CuF$_{2}$O$_{2}$Pb$_{2}$ in Fmmm
functional: HSE06
calculated VBM–CBM gap: 0.00 eV

As$_{3}$BiNa$_{4}$Rb$_{8}$ in Imm2
functional: PBEsol
cell volume per atom: 36.9 Å^3/atom

F$_{2}$FeMnSe$_{2}$ in Pm
functional: rev-vdW-DF2
density of states within about 0.4 eV of the Fermi energy: 0.832 states/eV per atom
spin polarization around the Fermi energy: -18.94 %
maximum local spin moment: 3.669 μB
alloy formation enthalpy from the P3m1 parent compounds MnSeF and FeSeF: 13.3 meV/atom

AlBCu$_{2}$S$_{4}$(100) slab in I$\bar{4}$, film 10.1 angstroms in thickness
functional: MS1
CBM depth below vacuum: 4.50 eV